- an O vacancy near the interface of HfSiO4 on Si(001), 0.4 Å into the amorphous HfSiO4 from interface 1, the upper (001) face of Si against HfSiO4, total charge +1, reaction: H in the O vacancy → the vacancy + H on a nearby anion: HISS (remark: one path at one site in one model; not checked against measurements) Ea,fwd 2.08 eV
- normal Si-O bond near the interface of a-SiO2 on a-InGaZnO4, 0.4 Å into the amorphous InGaZnO4 from interface 1, total charge 0, reaction: among the atoms of Si-O + a free H atom, a step that breaks In-O, In-O and Zn-O and forms In-O, Zn-O, Zn-O and O-H: RPBE (remark: one path at one site in one model; a more direct path may be much lower; not checked against measurements) Ea,fwd 0.13 eV
- O vacancy near the SiO2/Si(001) interface (model 2), 0.3 Å into the amorphous SiO2 from interface 1, total charge 0, reaction: Si-Si + H2O → Si-OH + H-Si: r²SCAN+rVV10 (remark: one path at one site in one model; the bonds that change differ from those named; not checked against measurements) Ea,fwd 0.22 eV, back-reaction barrier, Eb,rev 1.80 eV, ΔE = E_final − E_initial -1.58 eV
- carbon dangling bond with three silicon back bonds near the interface between SiO2 and the polar surfaces of 4H-SiC, 0.8 Å into the 4H-SiC from interface 2, the C face, (000-1), of 4H-SiC against SiO2, total charge 0, reaction: C-H → bare C + H on a nearby anion: RPBE (remark: one path at one site in one model; the same calculation in HSE06 missed its lab check) Ea,fwd 2.71 eV, back-reaction barrier, Eb,rev 0.42 eV, ΔE = E_final − E_initial 2.29 eV
- ordinary oxygen site in the vicinity of the interface of amorphous HfO2 on amorphous InGa3Zn2O8, 0.9 Å into the amorphous HfO2 from interface 2, total charge +1, reaction: O-H → H on another O, sought towards the channel's middle: DFT-HSE06 (remark: one path at one site in one model; the reactants have a lower arrangement; not checked against measurements) Ea,fwd 0.52 eV, ΔE = E_final − E_initial -0.20 eV
- a Ga dangling bond (backed by three N) near the interface of SiO2 on the polar faces of GaN, 0.7 Å into the GaN from interface 1, the Ga face, (0001), of GaN against SiO2, total charge 0, reaction: Ga• + H2 → Ga-H + H: LC-ωPBE (remark: one path at one site in one model; the released atom ends up bonded, not free; an end point may not be fully relaxed; not checked against measurements) Ea,fwd 0.90 eV, back-reaction barrier, Eb,rev 0.46 eV, ΔE = E_final − E_initial 0.44 eV
- oxygen vacancy near the a-Al2O3/a-InGaZnO4 interface, 6.4 Å into the amorphous InGaZnO4 from interface 1, total charge 0, reaction: the O vacancy + H2 → 2 H on its cations: DFT-HSE06 (remark: one path at one site in one model; an end point may not be fully relaxed; more than one step, with one saddle converged; not checked against measurements) Ea,fwd 1.59 eV, back-reaction barrier, Eb,rev 1.05 eV
- oxygen vacancy near the GeO2/Ge(001) interface, 2.1 Å into the amorphous GeO2 from interface 1, total charge 0, reaction: Ge-Ge + H2 → Ge-H + H-Ge: DFT-HSE06 (remark: one path at one site in one model; may include a change elsewhere in the stack; not checked against measurements) Ea,fwd 2.63 eV, back-reaction barrier, Eb,rev 2.00 eV, ΔE = E_final − E_initial 0.63 eV